DFT results

Compound  Space group  System  Method  Remark  Result
rhombohedral YbRbS2  R-3m  (10-11)-oriented surface, a half layer of Rb termination above S  r²SCAN+rVV10  -  local moment on the ytterbium atoms nearest the surface 0.73 μB
CrSn2  Fddd  (011) surface, ending in Sn over Cr  r2SCAN  -  local moment on the chromium atoms nearest the surface 3.44 μB
MnNbF6  P-1  (101) surface, ending in F over 2 F  r²SCAN+U  -  local moment on the niobium atoms nearest the surface 0.43 μB; local moment on the manganese atoms nearest the surface 4.18 μB
Sc4S  R-3m  (0001) surface, ending in Sc over Sc and S  r2SCAN  -  local moment on the scandium atoms nearest the surface 0.06 μB
orthorhombic NiCe2B10  Pbam  (201)-oriented surface, 2 B termination above B  r2SCAN  -  local moment on the cerium atoms nearest the surface 0.75 μB
monoclinic Ag2P2O7  C2/m  (110)-oriented surface, 2 O termination above Ag  r2SCAN  -  local moment on the silver atoms nearest the surface 0.35 μB
triclinic C7H6CuMo2N4O7  P-1  (102)-oriented surface, O termination above O and OH  r²SCAN+rVV10  -  local moment on the copper atoms nearest the surface 0.64 μB
tetragonal MnCuSr2O3S  P4/nmm  (100)-oriented surface, MnCuSr2O3S termination above MnCuSr2O3S  r2SCAN  -  local moment on the manganese atoms nearest the surface 3.06 μB
rhombohedral VCaO3  R-3c  (01-18)-oriented surface, O termination above CaVO  r2SCAN  -  local moment on the vanadium atoms nearest the surface 0.33 μB
triclinic MnFeB2O6  P-1  (011)-oriented surface, 2 O termination above MnFeB2O2  r²SCAN+U  -  local moment on the iron atoms nearest the surface 3.89 μB; local moment on the manganese atoms nearest the surface 3.28 μB
FePt2Zn  P4/mmm  (100) surface, ending in half a plane of Pt over FeZn  r2SCAN  -  local moment on the iron atoms nearest the surface 3.30 μB
triclinic Os3MnLa5O16  P-1  (112)-oriented surface, a half layer of O termination above O  r²SCAN+U  -  local moment on the osmium atoms nearest the surface 0.64 μB; local moment on the manganese atoms nearest the surface 4.01 μB
tetragonal BiMnBaF  P4/nmm  (100)-oriented surface, BiMnBaF termination above BiMnBaF  r²SCAN+rVV10  -  local moment on the manganese atoms nearest the surface 4.26 μB
tetragonal CrBaS2  P4/nmm  (001)-oriented surface, S termination above Ba  r2SCAN  -  local moment on the chromium atoms nearest the surface 3.28 μB
NH4V(NH3)O(PO4)  P21  (100) surface, ending in H over H and H  r²SCAN+U+rVV10  -  local moment on the vanadium atoms nearest the surface 0.71 μB
orthorhombic Cu3TmBa2O7  Pmmm  (011)-oriented surface, a half layer of O termination above O and Cu  r2SCAN  4f moments left out  local moment on the copper atoms nearest the surface 0.47 μB
monoclinic CoMgP4O12  C2/c  (100)-oriented surface, O (out of PO) termination above a half layer of Co, O, P (out of PO) and O  r²SCAN+U  -  local moment on the cobalt atoms nearest the surface 2.39 μB
Heusler AlNbCo2  -  (110)-oriented surface, AlNbCo2 termination above AlNbCo2  r2SCAN  -  local moment on the cobalt atoms nearest the surface 0.96 μB
tetragonal Pt3Co2  I4/mmm  (105)-oriented surface, Pt3Co2 termination above Pt3Co2  r2SCAN  -  local moment on the platinum atoms nearest the surface 0.29 μB; local moment on the cobalt atoms nearest the surface 2.25 μB
triclinic AgOF  P-1  (11-1)-oriented surface, AgOF termination above AgOF  r2SCAN  -  local moment on the oxygen atoms nearest the surface 0.51 μB
orthorhombic PtNi3  Pmmm  (001)-oriented surface, a half layer of Ni termination above Ni and Pt  r2SCAN  -  local moment on the nickel atoms nearest the surface 0.98 μB; local moment on the platinum atoms nearest the surface 0.36 μB
Cs3CoCl5  I4/mcm  (110) surface, ending in half a plane of Cs2Cl2 over Cs  r²SCAN+U+rVV10  -  local moment on the cobalt atoms nearest the surface 2.57 μB
MgTiCo4  F-43m  (100) surface, ending in half a plane of Mg over 2 Co  r2SCAN  -  local moment on the cobalt atoms nearest the surface 1.82 μB; local moment on the titanium atoms nearest the surface 1.03 μB
monoclinic NiAg2O2  C2/m  (001)-oriented surface, Ag termination above O  r2SCAN  -  local moment on the nickel atoms nearest the surface 0.85 μB